PBEsol run on AlGaPAs in Pmc21, at 0.5 GPa finished: longest distance from As to its first shell of neighbours = 2.448 Å, change in volume = -0.625 %
PBEsol run on bismuth niobate in Pnna, #52 finished: formation energy = -2.17 eV/atom